SiSSe (space group P3m1), sheet, 2 layers | PBE+D3(BJ) | cleavage energy E_cl 0.39 J/m²
WSSe, atomically thin sheet | DFT (PBEsol) (remark: doubtful) | ionisation energy 5.79 eV
Pb3SSeTe (space group P3m1) | DFT-LDA | a-axis length 4.297 Å | unit-cell parameter c 10.52 Å
HfNb2CN2 (space group P-3m1), Si substituting for C, 1 in 4 | DFT (PBEsol) | a-axis length 3.190 Å | unit-cell parameter c 7.827 Å | doped-site bond distance d_avg, averaged over the 6 nearest neighbours 2.454 Å | lattice volume change on a per-atom basis 4.781 %
TaNbN2 (space group P-6m2), F substituting for N (next to 6 Nb), 25% F | rVV10+SOC | average DOS within approximately ±0.4 eV of the Fermi level 0.375 states/eV per atom
Cd4SSeTe2 (space group Cm), (010) surface, 8.8 Å film | DFT (PBE) (remark: doubtful: it includes the strain energy of another functional's geometry) | γ_surf 0.18 J/m²
Cd3Hg2Se5 (space group I-4m2), (100) surface, 6.5 Å film | DFT (PBEsol) | ionisation energy 5.41 eV
PdTe2 (space group P-3m1), (10-10) surface, 14.2 Å film | DFT (r2SCAN) | WF 4.94 eV
Sc2Ti2O7 (space group C2/m) | PBE+U | volume 13.4 Å^3/atom
Sn3GeSi2N8 (space group Pm), neutral Si vacancy (site 1 of 2), 28-atom cell | DFT-LDA (remark: doubtful: the moment doesn't fit the electron count, so bands are partly filled on this k-mesh) | M_tot per cell 3.497 μB | highest spin moment of any atom 1.165 μB
(010)-oriented ordered PdGe0.5Si0.5 surface (space group Pmc21, No. 26), 6.2 Å thick | DFT (PBEsol) | WF 4.37 eV
Al3Cu4 (space group R-3m, No. 166), Ge substituting for Al (next to 9 Al and 3 Cu), 8.33% Ge doping | DFT (PBEsol) | average DOS within approximately ±0.4 eV of the Fermi level 0.313 states/eV per atom
(110)-oriented ordered Mg0.5Zn0.5O surface (space group P4/mmm, No. 123), 8.6 Å thick | DFT (PBE) | γ_surf 0.71 J/m²
SrCa3Mg8 (space group P3m1), Na substituting for Ca (next to 1 Ca, 12 Mg and 3 Sr), 1 in 9 | DFT (PBE) | substitution energy E_sub 0.55 eV
In4Au (space group Ccce, No. 68) | DFT (PBE) | volume 25.7 Å^3/atom
CuAl (space group C2/m, No. 12) | DFT (PBEsol) | enthalpy of formation -0.13 eV/atom; vs observed: CuAl (η2, C2/m): formation enthalpy -39.9 kJ/mol
(100)-oriented Zr2HfN3 surface (space group C2/m, No. 12), 20.6 Å thick | rev-vdW-DF2 | average DOS within approximately ±0.2 eV of the Fermi level 0.354 states/eV per atom
ordered GaP0.6As0.4 (space group R3m, No. 160) | DFT (PBEsol) | electron band mass 0.12 m₀
Li2ClF (space group P4/mmm), (110) surface, 9.5 Å film | HSE06@PBE (remark: doubtful: the cells may differ in a second way, such as a distortion that only some of them made, so their differences needn't come from the stated change) | CBM depth below vacuum 1.12 eV
AuAg3 (space group R-3m), (11-20) surface, 4.3 Å film | DFT (PBEsol) | WF 4.61 eV
(11-20)-oriented ordered KSnAs0.5Sb0.5 surface (space group P3m1, No. 156), 8.7 Å thick | DFT (PBE) | ionisation energy 2.53 eV
cotunnite SrF2, S substituting for F (3-fold site), sublattice concentration 1/16 | AM05 | M_tot per cell 1 μB | highest spin moment of any atom 0.709 μB
(010)-oriented Ag2Na3F5 surface (space group Immm, No. 71), 7.3 Å thick | HSE06@PBE | calculated minimum vertical band gap 3.490 eV
Bi2Te3 (space group R-3m, No. 166) | DFT-LDA | calculated minimum vertical band gap 0.178 eV; vs observed: smallest direct gap 0.18 eV
TiNbRu2 (space group Fm-3m) | WC (remark: doubtful) | average DOS within approximately ±0.4 eV of the Fermi level 0.844 states/eV per atom
CrMoN2 (space group P63/mmc), (10-10) surface, 4.8 Å film | DFT (PBE) (remark: doubtful) | γ_surf 1.61 J/m²
(110)-oriented ordered Mg0.5Cd0.25Zn0.25O surface (space group P4mm, No. 99), 11.1 Å thick | DFT (PBE) | mean nearest-neighbor separation 2.107 Å | film thickness t from the outermost nuclear positions 9.442 Å | minimum atomic pair distance r_min 1.996 Å
W2MoSi6 (space group C2/m), (100) surface, 15.6 Å film | DFT (r2SCAN) | mean nearest-neighbor separation 2.556 Å | film thickness t from the outermost nuclear positions 14.13 Å | minimum atomic pair distance r_min 2.501 Å
Sn2S3Se (space group C2/m) | DFT (r2SCAN) | calculated band gap E_g 1.44 eV
Ta4WTiC6 (space group C2/m) | SevenNet-0 (machine-learned potential) | lowest ω_opt(Γ) (< 0 if imaginary) 63.68 cm⁻¹
ordered W0.5Mo0.5Te1.5S0.5, atomically thin sheet | DFT (PBE) | ΔE_mix vs. isostructural 2D WMoS4 and 2D WMoTe4 20.54 meV/atom
Al2B3N5 (space group Cm, No. 8), neutral vacancy on the Al sublattice (site 2 of 2), 30-site supercell, all Δμ = 0 relative to the elemental phases | DFT (PBEsol) | E_form 6.86 eV